## La3YO8 [#8]
PBEsol results
low-frequency dielectric constant: 15.8

## Ca6PtAg [#38]
HSE06 results
cell volume per atom: 33.4 A^3/atom

## LuWO4 [P2/c]
MACE-MPA-0 (machine-learned potential) results
remark: without LO-TO splitting
highest-frequency Γ mode without LO–TO splitting: 705 cm-1

## HfCo3Zn2 [#123], lattice fixed to that of VCo3Zn2
r2SCAN results
remark: without LO-TO splitting
highest-frequency Γ mode without LO–TO splitting: 293 cm-1

## TiNH [#216]
r2SCAN results
calculated band-gap energy: 0.68 eV

## Mg7Se2Te5 [#160]
PBEsol0+SOC results
calculated minimum direct band gap: 3.023 eV

## La3Tl3SeS2Te3 [#8]
PBEsol results
harmonic average of the effective mass of holes over crystal directions: 0.310 m0
VRH shear modulus G: 17.89 GPa
polycrystalline Young's modulus (Hill): 45.65 GPa
highest Γ-point phonon frequency of the simulation cell: 209.3 cm-1
LaTlSeTe–LaTlSTe mixing energy (R3m endmembers as reference): 0.311 meV atom⁻¹
Poisson's ratio (Voigt–Reuss–Hill average): 0.276

## ZrTiVO [#71]
PET-OMat-S (machine-learned potential) results
VRH shear modulus G: 39.51 GPa
polycrystalline Young's modulus (Hill): 107.2 GPa
highest Γ-point phonon frequency of the simulation cell: 482.1 cm-1
ZrTi2O–ZrV2O mixing energy (Cmmm endmembers as reference): -21.83 meV atom⁻¹
Poisson's ratio (Voigt–Reuss–Hill average): 0.356
longitudinal acoustic velocity (polycrystalline average): 5.556 km s⁻¹

## Hg5S3Te2 [#119]
MACE-MPA-0 (machine-learned potential) results
elastic stiffness c44: 20.17 GPa
Poisson's ratio (Voigt–Reuss–Hill average): 0.349
longitudinal acoustic velocity (polycrystalline average): 2.808 km s⁻¹
transverse sound velocity vt of the polycrystalline aggregate: 1.351 km s⁻¹
θD from the mean sound velocity: 144.2 K

## La2Rh4Zn5In [#65]
PET-OMat-S (machine-learned potential) results
θD from the mean sound velocity: 262.1 K

## half-Heusler MgCuSb [F-43m]
HSE06 results
lowest optical-branch frequency at the BZ center (negative for an imaginary mode): 162.0 cm-1

## Li2Mg [#63]
PBEsol results
remark: without LO-TO splitting
highest-frequency Γ mode without LO–TO splitting: 325 cm-1

## Nb2Mo2Se5Te3 [P3m1]
revTPSS results
mean density of states in a window of roughly ±0.4 eV centred on EF: 0.462 states/eV per atom
highest spin magnetic moment among all atomic sites: 0.005 Bohr magnetons

## AuInS2 [Pmn21]
r²SCAN-L results
calculated band-gap energy: 0.00 eV

## HfSn2GeO8 [Cmm2]
LDA results
me*: 0.28 m0

## In3PAsSb [P3m1]
r2SCAN results
formation energy per atom: -0.30 eV atom⁻¹